DFT results

Crystal  Symmetry  System  Method  Remark  Result  expt.
NaC  I41/acd  (110) surface, 12.0 Å film  PBE  -  electron affinity χ 1.68 eV  -
(001) tetragonal barium peroxide surface  I4/mmm  16.9 Å thick  optB86b-vdW  doubtful: it includes the strain energy of another functional's geometry  surface energy per unit area 0.47 J m-2  -
ScInO3  R-3  (0001) surface, 9.5 Å film  MACE-MPA-0 (machine-learned potential)  -  surface energy per unit area 1.31 J m-2  -
TaTiSi₄  C2  point defect Sn_Si (site 1 of 4), 1 in every 20 substituted  PW91  -  mean density of states in a window of roughly ±0.4 eV centred on EF 0.411 states/eV per atom  -
GaTe  R3m  sheet, 2 layers  SCAN  doubtful  VBM depth below vacuum 5.07 eV  GaTe (C2/m): ionisation energy = 4.95 eV
Zn2SO  P3m1  -  PBE  doubtful: it includes the strain energy of another functional's geometry  enthalpy of mixing ΔH_mix from the P63mc end members ZnO and ZnS 133.3 meV/atom  -
Ga5P2As3  R3m  (11-20) surface, 8.0 Å film  PBE+D3  doubtful: it includes the strain energy of another functional's geometry  surface energy per unit area 0.83 J m-2  -
(110) antifluorite lithium sulfide surface  -  4.0 Å thick  BLYP  -  electron affinity χ 1.58 eV  -
BaPbTi2O6  I4mm  neutral Li interstitial, 30-atom cell  PBEsol  doubtful  total magnetic moment per cell 0.004 μB; largest atomic spin magnetic moment 0.077 μB  -
BiSbTe2Se  -  sheet  HSE06  -  electron affinity χ 4.58 eV  -
(11-20) AlSc₃N₄ surface  R-3m  7.8 Å thick  PBE  doubtful: it includes the strain energy of another functional's geometry  surface energy per unit area 2.66 J m-2  -
FeSi-type cobalt monogermanide  -  point defect v_Co×, 32-atom simulation cell, Co-rich chemical potentials  PBEsol  -  formation energy E_f 0.72 eV  -